We ran DFT (PBE) on Ba3Zr2TiO9 (barium zirconium titanium oxide) (P-3m1, no. 164) and found that its elastic Debye temperature is 537.1 K.
We ran WC on Al2InF9 (aluminum indium fluoride) (P-3m1, no. 164) and found that its elastic Debye temperature is 535.9 K.
We ran SevenNet-0 (machine-learned potential) on ordered Na0.5Li0.5Ta0.5Nb0.5O3 (R3, no. 146) and found that its elastic Debye temperature is 432.7 K.
We ran EAM (force field) on the Pt-Au compound PtAu (P4/mmm, no. 123) and found that its elastic Debye temperature is 191.9 K.
When ZnCaCd2Mg2O6 (Cm, no. 8) is calculated with SevenNet-0 (machine-learned potential), the elastic Debye temperature is 338.0 K.
We ran DFT (PBEsol) on ordered Sc0.5Al0.5N (P4/mmm, no. 123) and found that its elastic Debye temperature is 996.2 K.
When CaMgCo4O8 (calcium magnesium cobalt oxide) (Amm2, no. 38) is calculated with PET-OMat-S (machine-learned potential), the elastic Debye temperature is 608.2 K.
We ran MACE-MPA-0 (machine-learned potential) on Si5C3Sn2 (Cm, no. 8) and found that its elastic Debye temperature is 314.0 K.
When CsRbSnCl6 (F-43m) is calculated with DFT (PBE), the elastic Debye temperature is 127.8 K.
When PbSn3Se3S (P4/mmm, no. 123) is calculated with PET-OMat-S (machine-learned potential), the elastic Debye temperature is 209.9 K.
We ran PBE+U on KNaNiF6 (potassium sodium nickel fluoride) (F-43m, no. 216) and found that its elastic Debye temperature is 304.2 K.
When HfNbO4 (hafnium niobium oxide) (Pc, no. 7) is calculated with PET-MAD-S 1.6 (machine-learned potential), the elastic Debye temperature is 503.8 K.